Y2Lu2O3S3 (Pm)
functional: PBEsol
mean distance from Y to its nearest neighbour: 2.238 Å
mean distance from Lu to its nearest neighbour: 2.229 Å

YLu3O3S3 (Pm)
functional: PBEsol
mean distance from Y to its nearest neighbour: 2.234 Å
mean distance from Lu to its nearest neighbour: 2.215 Å

Y4O3S3 (Pm)
functional: PBEsol
mean distance from Y to its nearest neighbour: 2.251 Å